Relaxed structures from a DFT study of Nb on Mg's site in Mg3CdTe4 (P-43m)

They can include metastable forms and reference structures, such as a clean host or a free molecule. Learned potentials proposed many of the starting structures, and made any amorphous part.

A periodic cell (Cd6Mg17NbTe24, charge -2, net moment 1 μB), relaxed in HSE06:
48
Lattice="6.4584 -6.4584 6.4584 6.4584 -6.4584 -6.4584 6.4584 12.9167 0" pbc="T T T"
Cd 6.502 -6.356 -6.362
Te 11.255 4.881 -4.84
Te 8.155 -4.801 -4.73
Nb 6.464 -2.91 -3.514
Mg 9.55 -0.055 -3.298
Mg 12.865 3.236 -3.271
Mg 12.802 -3.307 -3.186
Mg 9.692 6.526 -3.22
Mg 9.77 -6.385 -3.126
Te 4.889 -4.67 -1.79
Te 14.537 -1.628 -1.711
Te 11.248 1.599 -1.693
Te 8.094 4.847 -1.654
Te 14.48 4.84 -1.697
Te 11.264 -11.256 -1.608
Te 8.142 -1.724 -1.59
Te 4.828 1.607 -1.615
Te 11.456 -4.975 -1.505
Cd 6.404 -6.368 -0.106
Mg 9.772 -3.372 -0.064
Mg 3.256 -3.203 -0.077
Cd 12.865 -0.055 -0.053
Mg 16.143 -3.178 -0.037
Cd 6.512 -0.067 -0.022
Mg 3.183 3.249 -0.004
Mg 9.686 3.219 -0.041
Mg 16.007 3.215 -0.021
Cd 6.469 6.465 0.001
Cd 13.903 -7.513 1.055
Te 10.936 -7.98 1.528
Te 8.013 -4.797 1.61
Te 14.578 -4.687 1.61
Te 11.272 -1.669 1.614
Te 4.775 -1.611 1.62
Te 14.46 1.588 1.619
Te 8.076 1.676 1.613
Te 4.848 4.835 1.617
Te 11.269 4.86 1.58
Te 8.11 8.137 1.602
Mg 6.421 -3.183 3.212
Mg 12.9 -3.247 3.23
Mg 9.684 0.009 3.167
Mg 12.892 3.263 3.198
Mg 9.697 6.492 3.215
Mg 9.576 -6.413 3.263
Te 8.131 -1.636 4.711
Te 11.281 1.646 4.803
Te 14.464 4.845 4.857

A periodic cell (Cd6Mg17NbTe24, charge -2, net moment 3 μB), relaxed in HSE06 with forces of up to 0.11 eV/Å left:
48
Lattice="6.4584 -6.4584 6.4584 6.4584 -6.4584 -6.4584 6.4584 12.9167 0" pbc="T T T"
Cd 6.489 -6.362 -6.37
Te 11.252 4.88 -4.837
Te 8.185 -4.842 -4.743
Nb 6.461 -2.901 -3.523
Mg 9.545 -0.057 -3.303
Mg 12.859 3.233 -3.271
Mg 12.809 -3.306 -3.188
Mg 9.689 6.528 -3.216
Mg 9.785 -6.401 -3.116
Te 4.881 -4.685 -1.776
Te 14.538 -1.626 -1.711
Te 11.245 1.595 -1.69
Te 14.478 4.834 -1.702
Te 11.26 -11.255 -1.615
Te 8.176 -1.716 -1.55
Te 4.828 1.611 -1.616
Te 8.094 4.85 -1.647
Te 11.467 -4.977 -1.502
Cd 6.408 -6.374 -0.105
Mg 3.254 -3.21 -0.074
Cd 12.867 -0.052 -0.054
Mg 9.788 -3.382 -0.044
Mg 16.143 -3.174 -0.039
Cd 6.507 -0.06 -0.018
Mg 9.687 3.22 -0.041
Mg 15.994 3.209 -0.03
Mg 3.181 3.254 -0.003
Cd 6.467 6.47 -0.002
Cd 13.887 -7.491 1.032
Te 10.899 -7.947 1.492
Te 8.013 -4.798 1.614
Te 14.58 -4.677 1.61
Te 11.278 -1.662 1.615
Te 4.78 -1.616 1.619
Te 14.455 1.588 1.62
Te 8.081 1.67 1.61
Te 4.853 4.837 1.617
Te 11.267 4.858 1.581
Te 8.106 8.133 1.605
Mg 6.423 -3.184 3.212
Mg 12.904 -3.241 3.23
Mg 9.687 0.01 3.169
Mg 12.89 3.265 3.199
Mg 9.694 6.489 3.211
Mg 9.568 -6.407 3.268
Te 8.133 -1.637 4.703
Te 11.279 1.649 4.801
Te 14.462 4.848 4.864

A periodic cell (Cd6Mg17NbTe24, charge +3), relaxed in DD-RSH-CAM with forces of up to 0.20 eV/Å left:
48
Lattice="6.4584 -6.4584 6.4584 6.4584 -6.4584 -6.4584 6.4584 12.9167 0" pbc="T T T"
Te 11.318 -1.673 -4.798
Te 8.086 1.664 -4.765
Te 11.296 4.789 -4.764
Te 7.972 -4.756 -4.74
Mg 9.781 0.051 -3.328
Mg 9.6 6.401 -3.329
Nb 6.458 -3.229 -3.222
Mg 12.933 3.148 -3.227
Mg 9.749 -6.529 -3.139
Te 4.938 -4.756 -1.705
Te 11.3 -4.825 -1.657
Te 7.983 -1.711 -1.704
Te 14.589 -1.645 -1.623
Te 11.282 1.6 -1.63
Te 4.807 1.674 -1.643
Te 8.101 4.848 -1.633
Te 14.575 4.78 -1.642
Cd 13.1 -6.33 -0.109
Mg 9.689 3.223 -0.053
Mg 16.151 -3.233 0.018
Cd 12.948 -0.017 -0.021
Mg 16.098 3.112 -0.037
Mg 3.284 3.34 -0.038
Cd 6.44 6.463 -0.02
Mg 9.599 9.758 0.049
Mg 9.781 -3.305 0.051
Cd 6.339 0.14 0.113
Cd 13.037 6.307 0.112
Te 8.111 -4.825 1.622
Te 4.807 -1.642 1.627
Te 11.269 -1.617 1.605
Te 8.144 1.622 1.613
Te 11.232 4.829 1.613
Te 8.11 8.071 1.606
Te 11.403 -8.159 1.711
Te 14.521 1.667 1.659
Mg 6.46 -3.234 3.211
Mg 12.904 -3.154 3.229
Mg 9.713 -0.001 3.226
Mg 6.541 3.224 3.227
Mg 12.834 3.225 3.224
Mg 9.667 6.454 3.226
Mg 9.628 -6.392 3.319
Te 4.83 -4.811 4.793
Te 8.094 -1.658 4.79
Te 11.253 1.634 4.839
Te 14.536 4.815 4.796
Cd 12.745 6.32 6.351

A periodic cell (Cd6Mg17NbTe24, charge +2, net moment 1 μB), relaxed in DD-RSH-CAM:
48
Lattice="6.4584 -6.4584 6.4584 6.4584 -6.4584 -6.4584 6.4584 12.9167 0" pbc="T T T"
Te 8.036 -4.74 -4.788
Te 11.306 -1.655 -4.802
Te 8.086 1.654 -4.785
Te 11.293 4.798 -4.784
Mg 9.733 0.025 -3.291
Mg 9.647 6.429 -3.29
Mg 9.711 -6.497 -3.17
Nb 6.457 -3.226 -3.225
Mg 12.922 3.167 -3.226
Te 4.879 -4.737 -1.663
Te 8.042 -1.727 -1.662
Te 11.296 -4.836 -1.647
Te 14.579 -1.648 -1.631
Te 11.275 1.599 -1.632
Te 4.812 1.669 -1.639
Te 8.107 4.847 -1.635
Te 14.568 4.783 -1.644
Cd 13.036 -6.39 -0.06
Mg 9.752 -3.296 0.039
Mg 3.171 -3.169 0.038
Mg 16.15 -3.234 0.014
Cd 12.938 -0.02 -0.012
Mg 16.116 3.136 -0.028
Mg 9.69 3.224 -0.04
Mg 3.264 3.315 -0.025
Cd 6.448 6.465 -0.012
Cd 6.38 0.082 0.058
Cd 12.998 6.365 0.054
Te 8.111 -4.84 1.633
Te 4.808 -1.627 1.639
Te 11.273 -1.633 1.616
Te 8.123 1.624 1.609
Te 11.255 4.828 1.609
Te 8.108 8.084 1.618
Te 11.338 -8.174 1.665
Te 14.533 1.649 1.655
Mg 6.461 -3.234 3.214
Mg 12.913 -3.176 3.232
Mg 9.707 0.003 3.218
Mg 6.512 3.221 3.226
Mg 12.865 3.23 3.226
Mg 9.674 6.449 3.219
Mg 9.666 -6.422 3.29
Te 4.828 -4.823 4.793
Te 8.097 -1.645 4.79
Te 11.262 1.636 4.83
Te 14.541 4.828 4.809
Cd 12.807 6.381 6.402

A periodic cell (Cd6Mg17NbTe24, charge +1, net moment 2 μB), relaxed in DD-RSH-CAM with forces of up to 0.14 eV/Å left:
48
Lattice="6.4584 -6.4584 6.4584 6.4584 -6.4584 -6.4584 6.4584 12.9167 0" pbc="T T T"
Te 8.066 -4.806 -4.801
Te 11.295 -1.646 -4.817
Te 8.094 1.644 -4.806
Te 11.286 4.808 -4.806
Mg 9.714 0.011 -3.264
Mg 9.668 6.443 -3.264
Mg 9.703 -6.479 -3.195
Nb 6.459 -3.23 -3.227
Mg 12.924 3.201 -3.229
Te 4.854 -4.803 -1.657
Te 8.069 -1.661 -1.658
Te 11.288 -4.828 -1.638
Te 14.567 -1.647 -1.639
Te 11.28 1.62 -1.64
Te 4.815 1.65 -1.634
Te 8.104 4.827 -1.644
Te 14.566 4.801 -1.635
Cd 12.975 -6.433 -0.026
Mg 9.712 -3.261 0.016
Mg 3.208 -3.205 0.015
Mg 16.15 -3.234 0.003
Cd 6.424 0.031 0.023
Cd 12.927 -0.016 -0.014
Mg 9.689 3.223 -0.02
Mg 16.136 3.185 -0.006
Mg 3.244 3.268 -0.006
Cd 12.954 6.415 0.024
Cd 6.46 6.459 -0.014
Te 8.102 -4.829 1.636
Te 4.815 -1.636 1.639
Te 11.275 -1.639 1.624
Te 8.105 1.629 1.623
Te 14.544 1.638 1.641
Te 11.27 4.821 1.624
Te 8.106 8.09 1.625
Te 11.312 -8.112 1.656
Mg 6.46 -3.232 3.224
Mg 12.913 -3.209 3.228
Mg 9.697 0.002 3.22
Mg 6.481 3.222 3.226
Mg 12.896 3.227 3.225
Mg 9.683 6.452 3.223
Mg 9.674 -6.44 3.262
Te 4.823 -4.821 4.811
Te 8.1 -1.644 4.808
Te 11.274 1.635 4.821
Te 14.55 4.82 4.817
Cd 12.868 6.423 6.433

A periodic cell (Cd6Mg17NbTe24, net moment 3 μB), relaxed in DD-RSH-CAM:
48
Lattice="6.4584 -6.4584 6.4584 6.4584 -6.4584 -6.4584 6.4584 12.9167 0" pbc="T T T"
Cd 6.465 -6.431 -6.415
Te 8.25 -4.896 -4.814
Te 11.321 -1.64 -4.817
Te 8.116 1.615 -4.811
Te 11.265 4.839 -4.808
Nb 6.462 -3.245 -3.39
Mg 9.783 -6.517 -3.185
Mg 9.71 -0.024 -3.227
Mg 6.471 3.216 -3.24
Mg 12.904 3.233 -3.234
Mg 9.666 6.475 -3.225
Te 4.8 -4.753 -1.68
Te 8.111 -1.712 -1.689
Te 4.85 1.617 -1.652
Te 14.533 4.836 -1.653
Te 11.274 -11.258 -1.599
Te 11.33 -4.835 -1.617
Te 14.566 -1.644 -1.635
Te 11.278 1.634 -1.638
Te 8.099 4.811 -1.641
Cd 6.423 -6.415 -0.055
Cd 6.499 -0.054 -0.053
Cd 12.918 -6.497 0.047
Mg 9.705 -3.256 -0.007
Mg 3.21 -3.204 -0.001
Mg 16.151 -3.232 0.01
Cd 12.903 -0.021 -0.007
Mg 3.302 3.224 -0.008
Mg 9.689 3.225 0.005
Mg 16.084 3.235 -0.002
Cd 6.482 6.467 -0.007
Te 8.061 -4.803 1.616
Te 4.859 -1.662 1.62
Te 11.274 -1.655 1.644
Te 8.104 1.605 1.619
Te 14.519 1.635 1.64
Te 11.273 4.848 1.618
Te 8.103 8.107 1.649
Te 11.141 -8.03 1.658
Mg 6.46 -3.233 3.241
Mg 9.682 -0.016 3.242
Mg 6.491 3.205 3.223
Mg 12.887 3.245 3.221
Mg 9.699 6.469 3.244
Mg 9.599 -6.402 3.271
Te 11.276 1.633 4.824
Te 14.509 4.829 4.835
Te 8.105 -1.663 4.855

A periodic cell (Cd6Mg17NbTe24, charge -1, net moment 4 μB), relaxed in DD-RSH-CAM:
48
Lattice="6.4584 -6.4584 6.4584 6.4584 -6.4584 -6.4584 6.4584 12.9167 0" pbc="T T T"
Cd 6.48 -6.384 -6.346
Te 8.175 -4.79 -4.753
Te 11.297 -1.651 -4.821
Te 8.159 1.667 -4.781
Te 11.213 4.854 -4.838
Nb 6.43 -2.88 -3.568
Mg 12.879 3.255 -3.293
Mg 12.832 -3.328 -3.181
Mg 9.719 -0.003 -3.201
Mg 6.459 3.218 -3.232
Mg 9.705 6.538 -3.201
Mg 9.795 -6.379 -3.144
Te 4.899 -4.663 -1.784
Te 8.211 -1.734 -1.665
Te 14.528 -1.646 -1.686
Te 8.107 4.836 -1.655
Te 14.488 4.866 -1.733
Te 4.89 1.573 -1.636
Te 17.72 1.643 -1.611
Te 11.316 1.652 -1.63
Te 11.5 -5.013 -1.477
Cd 6.419 -6.363 -0.098
Mg 9.799 -3.373 -0.072
Mg 3.261 -3.213 -0.072
Mg 15.963 3.182 -0.103
Mg 16.124 -3.223 -0.045
Cd 6.569 -0.121 -0.042
Cd 12.892 -0.059 0.006
Mg 3.284 3.169 -0.01
Mg 9.684 3.23 -0.01
Cd 6.468 6.447 0.006
Cd 13.391 -7.162 0.693
Te 10.81 -7.99 1.541
Te 8.021 -4.75 1.611
Te 11.255 -1.681 1.64
Te 4.797 -1.611 1.615
Te 8.089 1.637 1.619
Te 14.484 1.614 1.644
Te 11.272 4.874 1.589
Te 8.111 8.128 1.604
Mg 6.398 -3.19 3.225
Mg 9.678 0.003 3.215
Mg 12.884 3.277 3.207
Mg 9.679 6.476 3.219
Mg 9.528 -6.343 3.304
Te 8.158 -1.71 4.792
Te 11.283 1.637 4.808
Te 14.472 4.85 4.866

A periodic cell (Cd6Mg17NbTe24, charge -2, net moment 1 μB), relaxed in DD-RSH-CAM:
48
Lattice="6.4584 -6.4584 6.4584 6.4584 -6.4584 -6.4584 6.4584 12.9167 0" pbc="T T T"
Cd 6.502 -6.356 -6.364
Te 11.303 -1.627 -4.838
Te 11.253 4.878 -4.839
Te 8.169 -4.811 -4.735
Nb 6.452 -2.917 -3.505
Mg 9.551 -0.054 -3.296
Mg 12.864 3.236 -3.272
Mg 12.804 -3.307 -3.187
Mg 9.686 6.521 -3.224
Mg 9.774 -6.388 -3.127
Te 4.868 -4.683 -1.778
Te 14.541 -1.631 -1.714
Te 11.246 1.605 -1.696
Te 8.097 4.843 -1.656
Te 14.484 4.834 -1.703
Te 11.258 -11.254 -1.613
Te 8.158 -1.72 -1.579
Te 4.827 1.611 -1.619
Te 11.455 -4.97 -1.508
Cd 6.411 -6.373 -0.102
Mg 9.776 -3.371 -0.058
Mg 3.251 -3.199 -0.072
Cd 12.865 -0.056 -0.053
Mg 16.144 -3.176 -0.038
Cd 6.513 -0.065 -0.022
Mg 3.183 3.248 -0.004
Mg 9.686 3.219 -0.041
Mg 16.007 3.217 -0.022
Cd 6.467 6.464 0.001
Cd 13.891 -7.499 1.04
Te 10.926 -7.978 1.525
Te 8.017 -4.794 1.615
Te 14.587 -4.676 1.618
Te 11.272 -1.67 1.619
Te 4.774 -1.616 1.622
Te 14.463 1.593 1.621
Te 8.08 1.68 1.614
Te 11.265 4.857 1.583
Te 8.113 8.14 1.606
Mg 6.42 -3.184 3.212
Mg 12.9 -3.246 3.23
Mg 9.685 0.01 3.165
Mg 12.891 3.263 3.199
Mg 9.695 6.491 3.214
Mg 9.578 -6.411 3.261
Te 8.139 -1.643 4.7
Te 11.277 1.65 4.798
Te 14.467 4.844 4.852

A periodic cell (Cd6Mg17NbTe24, charge -3, net moment 4 μB), relaxed in DD-RSH-CAM:
48
Lattice="6.4584 -6.4584 6.4584 6.4584 -6.4584 -6.4584 6.4584 12.9167 0" pbc="T T T"
Te 11.269 4.884 -4.856
Te 8.14 -4.894 -4.833
Nb 6.68 -2.908 -3.388
Mg 9.31 -0.281 -3.421
Mg 12.815 3.207 -3.257
Mg 6.48 3.249 -3.201
Mg 9.745 6.574 -3.241
Mg 9.701 -6.366 -3.135
Mg 12.8 -3.275 -3.133
Te 4.922 -4.661 -1.779
Te 11.144 1.539 -1.782
Te 14.533 -1.592 -1.69
Te 14.449 4.813 -1.707
Te 8.146 4.89 -1.657
Te 4.822 1.669 -1.61
Te 11.395 -4.95 -1.511
Te 8.141 -1.619 -1.328
Cd 6.396 -6.368 -0.106
Mg 3.298 -3.2 -0.089
Cd 12.805 -0.001 -0.081
Mg 9.7 3.198 -0.072
Mg 16.047 3.243 -0.051
Mg 9.764 -3.355 0.004
Mg 16.131 -3.154 -0.022
Cd 0.06 0.037 -0.011
Mg 3.14 3.281 0.036
Cd 6.487 6.474 0.007
Cd 6.442 0.05 0.089
Cd 13.838 -7.511 0.984
Te 11.009 -8.105 1.574
Te 8.04 -4.851 1.642
Te 14.546 -4.635 1.593
Te 14.478 1.594 1.576
Te 4.889 4.822 1.615
Te 11.265 4.832 1.578
Te 8.115 8.165 1.603
Te 4.747 -1.611 1.665
Te 11.3 -1.645 1.657
Te 8.101 1.758 1.684
Mg 9.699 -6.454 3.227
Mg 6.426 -3.211 3.175
Mg 9.685 0.023 3.176
Mg 12.908 3.233 3.171
Mg 9.68 6.48 3.184
Te 8.116 -1.643 4.668
Te 11.281 1.662 4.814
Te 14.522 4.795 4.78
Te 11.254 8.099 4.803

A periodic cell (Cd6Mg17NbTe24, charge -3, net moment 2 μB), relaxed in DD-RSH-CAM with forces of up to 0.15 eV/Å left:
48
Lattice="6.4584 -6.4584 6.4584 6.4584 -6.4584 -6.4584 6.4584 12.9167 0" pbc="T T T"
Te 11.28 4.85 -4.904
Te 8.197 -4.837 -4.771
Te 11.302 -1.615 -4.785
Te 8.14 1.772 -4.814
Nb 6.526 -2.947 -3.513
Mg 12.858 -3.289 -3.177
Mg 9.646 0.033 -3.237
Mg 12.919 3.324 -3.215
Mg 9.827 -6.395 -3.07
Mg 9.852 6.385 -3.014
Te 4.806 -4.336 -1.893
Te 8.191 -8.115 -1.662
Te 14.511 -1.587 -1.664
Te 7.946 4.8 -1.662
Te 11.295 -11.172 -1.593
Te 1.615 -1.587 -1.59
Te 8.154 -1.646 -1.618
Te 4.772 1.613 -1.622
Te 11.297 1.662 -1.638
Te 11.452 -4.886 -1.491
Cd 11.852 5.636 -1.043
Mg 16.141 -3.174 -0.071
Cd 12.925 -12.83 0.014
Mg 9.654 -3.427 -0.003
Mg 3.269 -3.118 0.022
Cd 6.504 0.005 -0.014
Cd 12.89 0.015 0.029
Mg 3.198 3.295 0.008
Mg 9.78 3.426 -0.049
Cd 6.468 6.472 0.043
Mg 16.064 3.221 0.088
Cd 13.971 -7.485 1.039
Te 7.892 -4.941 1.473
Te 11.06 -7.91 1.558
Te 11.215 -1.663 1.575
Te 8.127 1.743 1.573
Te 8.136 8.138 1.635
Te 4.86 -1.574 1.677
Te 14.573 1.528 1.736
Te 11.305 4.816 1.83
Mg 6.552 -3.261 3.139
Mg 9.679 0.035 3.147
Mg 9.509 -6.336 3.182
Mg 12.807 -3.259 3.2
Mg 12.959 3.202 3.291
Mg 9.729 6.509 3.29
Te 8.145 -1.622 4.704
Te 11.269 1.605 4.833

A periodic cell (Cd6Mg17NbTe24, charge -2, net moment 5 μB), relaxed in DD-RSH-CAM:
48
Lattice="6.4584 -6.4584 6.4584 6.4584 -6.4584 -6.4584 6.4584 12.9167 0" pbc="T T T"
Cd 6.499 -6.442 -6.434
Te 11.222 4.844 -4.867
Te 8.146 -4.867 -4.845
Te 11.256 -1.64 -4.824
Te 8.136 1.687 -4.805
Nb 6.535 -2.948 -3.493
Mg 12.876 3.262 -3.295
Mg 9.741 -6.354 -3.172
Mg 12.781 -3.29 -3.152
Mg 9.646 -0.01 -3.196
Mg 6.462 3.223 -3.225
Mg 9.746 6.554 -3.221
Te 4.917 -4.685 -1.77
Te 14.516 -1.629 -1.681
Te 8.116 4.856 -1.663
Te 14.482 4.86 -1.727
Te 8.168 -1.635 -1.562
Te 4.882 1.604 -1.631
Te 17.722 1.629 -1.642
Te 11.293 1.658 -1.648
Te 11.426 -4.975 -1.489
Cd 6.408 -6.37 -0.089
Mg 9.745 -3.324 -0.076
Mg 3.3 -3.214 -0.088
Mg 16.117 -3.223 -0.05
Mg 16.032 3.223 -0.104
Cd 6.539 -0.044 0.032
Cd 12.874 -0.039 0.006
Mg 3.226 3.168 -0.021
Mg 9.677 3.241 -0.011
Cd 6.462 6.434 0.02
Cd 13.474 -7.279 0.804
Te 10.891 -8.079 1.598
Te 8.031 -4.771 1.618
Te 4.786 -1.608 1.637
Te 14.514 1.61 1.606
Te 11.273 4.853 1.605
Te 8.108 8.134 1.594
Te 11.26 -1.667 1.653
Te 8.086 1.712 1.68
Mg 6.407 -3.198 3.208
Mg 9.671 0.012 3.213
Mg 12.908 3.237 3.183
Mg 9.672 6.479 3.208
Mg 9.61 -6.378 3.252
Te 8.135 -1.681 4.769
Te 11.291 1.634 4.811
Te 14.514 4.802 4.8

A periodic cell (Cd6Mg17NbTe24, charge -2, net moment 3 μB), relaxed in DD-RSH-CAM:
48
Lattice="6.4584 -6.4584 6.4584 6.4584 -6.4584 -6.4584 6.4584 12.9167 0" pbc="T T T"
Cd 6.489 -6.377 -6.381
Te 11.297 -1.628 -4.833
Te 11.244 4.875 -4.841
Te 8.17 -4.831 -4.746
Nb 6.447 -2.905 -3.51
Mg 9.544 -0.048 -3.304
Mg 12.852 3.23 -3.281
Mg 12.8 -3.306 -3.18
Mg 6.457 3.23 -3.215
Mg 9.7 6.53 -3.215
Mg 9.78 -6.389 -3.136
Te 4.884 -4.699 -1.759
Te 14.532 -1.627 -1.716
Te 11.243 1.602 -1.691
Te 14.483 4.828 -1.729
Te 8.183 -1.72 -1.561
Te 4.832 1.624 -1.613
Te 17.715 1.655 -1.631
Te 8.109 4.854 -1.642
Te 11.452 -4.976 -1.503
Cd 6.434 -6.393 -0.092
Mg 3.261 -3.216 -0.07
Mg 15.988 3.202 -0.057
Mg 9.791 -3.369 -0.038
Mg 16.137 -3.173 -0.048
Cd 6.518 -0.054 -0.017
Cd 12.863 -0.05 -0.043
Mg 9.693 3.222 -0.035
Mg 3.163 3.263 0.002
Cd 6.46 6.462 0.006
Cd 13.854 -7.467 1.019
Te 10.872 -7.982 1.507
Te 8.026 -4.796 1.619
Te 14.589 -4.656 1.624
Te 11.279 -1.664 1.631
Te 4.78 -1.616 1.616
Te 14.47 1.588 1.621
Te 8.084 1.684 1.62
Te 11.276 4.847 1.591
Te 8.109 8.134 1.607
Mg 6.422 -3.186 3.202
Mg 9.684 0.013 3.172
Mg 12.906 3.257 3.201
Mg 9.687 6.479 3.203
Mg 9.583 -6.398 3.271
Te 8.133 -1.643 4.687
Te 11.279 1.653 4.799
Te 14.481 4.84 4.857
